First-principles data

We ran DD-PBE0 on HSE06 geometries on the Zr-vacancy pair (Zr(Al)–V(Al)) in aluminum nitride (charge -1, spin 1/2, about C1 symmetry, nucleus: N with 3 Al at 1.87 to 1.89 Å, with the most spin) and found that its isotropic ¹⁴N hyperfine coupling a is 28.3 MHz, its axial ¹⁴N hyperfine coupling b (A∥ = a + 2b) is 37.7 MHz, its quadrupole coupling eQVzz/h of ¹⁴N is 5.53 MHz and its net spin on the atom (in its Voronoi cell) is 0.834 electrons.
When O on N's site next to a vacancy of B in h-BN (space group P63/mmc) (at the measured lattice, charge -1, spin 1/2, about C2v symmetry, nucleus: N with 3 B at 1.44 to 1.49 Å, 2.47 Å from the atom with the most spin, mean of 2 alike) is calculated with r²SCAN on HSE06 geometries (remark: in a test radical the isotropic part was over 25% off the all-electron value), the isotropic ¹⁴N hyperfine coupling a is 9.23 MHz and the axial ¹⁴N hyperfine coupling b (A∥ = a + 2b) is 1.41 MHz.